crystal & system & functional & remark & result \\
\hline
P6422 TaSi2(10-10) on I41/amd TbVO4(100) & - & r²SCAN+rVV10 with HSE06 band edges & this method failed a lab check: a barrier's change between two metals on one substrate; 4f levels left out & n-type SBH 0.39 eV; p-type SBH 4.07 eV \\
C2/m TiO(20-1) on Amm2 BaTiO3(100) & - & r²SCAN+rVV10 with HSE06 band edges & this method failed a lab check: a barrier's change between two metals on one substrate & n-type SBH 0.35 eV; p-type SBH 3.16 eV \\
Pb(111) on NaF(001) (rock salt structure) & - & r²SCAN+rVV10 with HSE06 band edges & - & n-type SBH 3.83 eV \\
1L-HfS$_2$ contacted by Ru(0001) & - & r²SCAN+rVV10 with HSE06 band edges & this method failed a lab check: a barrier's change between two contacts, against spectra & n-type SBH 0.332 eV; p-type SBH 1.721 eV \\
CoSi$_2$/Si(001) Schottky contact, with interfacial Y & - & r²SCAN with HSE06 band edges & this method failed its lab check & n-type SBH 0.32 eV; p-type SBH 0.80 eV \\
film of tetragonal FePt(100) on rhombohedral CdCN$_2$(01$\bar{1}$2) & - & r²SCAN+rVV10 with HSE06 band edges & this method failed a lab check: a barrier's change between two metals on one substrate & n-type SBH 1.79 eV; p-type SBH 1.81 eV \\
NbPd$_3$/AlSb(110) Schottky contact & - & r²SCAN with HSE06 band edges & this method failed its lab check & n-type SBH 0.92 eV; p-type SBH 0.65 eV \\
film of B1 LaBi(100) on orthorhombic Si$_2$CN$_4$(100) & - & r²SCAN+rVV10 with HSE06 band edges & this method failed a lab check: a barrier's change between two metals on one substrate & n-type SBH 2.99 eV; p-type SBH 2.78 eV \\
1L-GeSe contacted by Cu(111) & - & r²SCAN+rVV10 with HSE06 band edges & this method failed a lab check: a barrier's change between two contacts, against spectra & n-type SBH 0.92 eV; p-type SBH 0.95 eV \\
substitutional Te on the Si site at the MoSi$_2$(110)/Si(111) interface & 1.95·10¹⁴ at./cm² & r²SCAN & a lone dopant may differ; an idealized interface; this method failed its lab check & electron Schottky barrier height 0.20 eV; Schottky barrier height to p-type material, φ$_{Bp}$ 0.58 eV \\
YZn on H-terminated diamond(110) & - & r²SCAN with HSE06 band edges & this method failed its lab check & n-type SBH 4.59 eV; p-type SBH 0.70 eV \\
NiSi/Si(001) Schottky contact, with interfacial Ca & - & r²SCAN with HSE06 band edges & this method failed its lab check & n-type SBH 0.42 eV; p-type SBH 0.70 eV \\
MnB/GaN(000$\bar{1}$) Schottky contact & - & r²SCAN with HSE06 band edges & this method failed its lab check & n-type SBH 0.68 eV; p-type SBH 2.47 eV \\
film of anti-ThCr2Si2-type Gd$_2$BiO$_2$(001) on tetragonal Sr$_2$TiO$_4$(001) & - & r²SCAN+rVV10 with HSE06 band edges & this method failed a lab check: a barrier's change between two metals on one substrate; 4f levels left out & n-type SBH -0.20 eV; p-type SBH 3.74 eV \\
amorphous Zr0.6Hf0.4O2 on GaAs & - & r²SCAN with hybrid band edges & a learned potential made the glass; this method failed its lab check & electron barrier from GaAs into Zr$_{0.6}$Hf$_{0.4}$O$_2$ 1.685 eV; hole barrier from GaAs into Zr$_{0.6}$Hf$_{0.4}$O$_2$ 2.717 eV \\
film of tetragonal MnAl(001) on tetragonal ZnSnAs$_2$(100) & - & r²SCAN+rVV10 with HSE06 band edges & this method failed a lab check: a barrier's change between two metals on one substrate & n-type SBH 0.20 eV; p-type SBH 0.44 eV \\
Fm-3m Au(111) on Pnma MgB4(100) & - & r²SCAN+rVV10 with HSE06 band edges & this method failed a lab check: a barrier's change between two metals on one substrate & n-type SBH 1.28 eV; p-type SBH -0.61 eV \\
Ca(001) on CaF$_2$(110) & - & r²SCAN+rVV10 with HSE06 band edges & - & n-type SBH 1.62 eV \\
Sr(001) on LaScO$_3$(100) & - & r²SCAN+rVV10 with HSE06 band edges & - & n-type SBH 1.27 eV \\
film of cubic Laves phase PrMg$_2$(100) on tetragonal AlGaAs$_2$(001) [zincblende (100)] & - & r²SCAN+rVV10 with HSE06 band edges & this method failed a lab check: a barrier's change between two metals on one substrate; 4f levels left out & n-type SBH 0.83 eV; p-type SBH 0.92 eV \\
RuAl/SiGe(001) Schottky contact & - & r²SCAN with HSE06 band edges & this method failed its lab check & n-type SBH 0.74 eV; p-type SBH 0.29 eV \\
Mo$_2$C/GaN(0001) Schottky contact & - & r²SCAN with HSE06 band edges & this method failed its lab check & n-type SBH 1.57 eV; p-type SBH 1.59 eV \\
MgRh/Ge(111) Schottky contact & - & r²SCAN with HSE06 band edges & this method failed its lab check & n-type SBH 0.68 eV; p-type SBH -0.03 eV \\
film of body-centered tetragonal Pa(101) on monoclinic As$_2$Te$_3$(100) & - & r²SCAN+rVV10 with HSE06 band edges & this method failed a lab check: a barrier's change between two metals on one substrate & n-type SBH 0.09 eV; p-type SBH 0.57 eV \\